Computed values

cubic Rb2AgSbCl6, (111) in-plane biaxial strain of +2.4%, no out-of-plane cell relaxation by PBEsol => hole conductivity effective mass (directional harmonic mean) 0.383 m₀, strain energy per atom 5.255 meV atom⁻¹, average in-plane normal stress (+ tensile, − compressive) 1.403 GPa
Al2GaAs3 (I-4m2, #119), (110) in-plane biaxial strain of +3%, no out-of-plane cell relaxation by SCAN => hole conductivity effective mass (directional harmonic mean) 0.172 m₀, strain energy per atom 21.19 meV atom⁻¹, average in-plane normal stress (+ tensile, − compressive) 4.582 GPa
InGaO3 (Cm, #8), -3% uniaxial deformation along [010] by PBEsol (remark: doubtful) => hole conductivity effective mass (directional harmonic mean) 1.880 m₀
CuMn2SbSe4 (Cm, #8) by PBEsol (remark: doubtful: the gap is so narrow that the bands may be inverted) => hole conductivity effective mass (directional harmonic mean) 0.904 m₀
GeSi2O6 (C2, #5), using the ZrSi2O6 cell parameters by PBE (remark: doubtful) => hole conductivity effective mass (directional harmonic mean) 4.082 m₀
titanium orthosilicate (Pnc2, #30), (001) plane strained biaxially by -3% by r2SCAN => hole conductivity effective mass (directional harmonic mean) 1.545 m₀
PbTi2GeO6 (P4mm, #99) by LDA => hole conductivity effective mass (directional harmonic mean) 0.524 m₀
AuSbV2O7 (C2, #5) by PBEsol (remark: doubtful) => hole conductivity effective mass (directional harmonic mean) 1.810 m₀
K2OsH5Br (I4mm, #107) by PBE (remark: not the ground state; doubtful: the gap is so narrow that the bands may be inverted) => hole conductivity effective mass (directional harmonic mean) 1.241 m₀
Zn3GeO4 (R3m, #160), (0001) plane strained biaxially by -0.5% by rev-vdW-DF2 (remark: doubtful: the gap is so narrow that the bands may be inverted) => hole conductivity effective mass (directional harmonic mean) 3.323 m₀
ordered Ge0.75Si0.25O2 (C2, #5), (001) plane strained biaxially by +2% by GLLB-SC => hole conductivity effective mass (directional harmonic mean) 3.365 m₀
Sn4Se3S5 (Cm) by r2SCAN+rVV10 => hole conductivity effective mass (directional harmonic mean) 0.618 m₀
Hf2ZrSiO8 (I-4m2) by PBEsol => hole conductivity effective mass (directional harmonic mean) 2.877 m₀
Cs2PtC2 (P-3m1, #164) by PBEsol (remark: doubtful) => hole conductivity effective mass (directional harmonic mean) 0.379 m₀
ordered Cd0.5Zn0.5Te (P-4m2, #115), +1.6% uniaxial deformation along [001] by PBEsol => hole conductivity effective mass (directional harmonic mean) 0.157 m₀, strain energy per atom 0.818 meV atom⁻¹, uniaxial stress (tension positive) 0.549 GPa
ordered Mg2Cd0.5Zn0.5As2 (Pm, #6), (100) plane strained biaxially by -0.5% by PBE => hole conductivity effective mass (directional harmonic mean) 0.272 m₀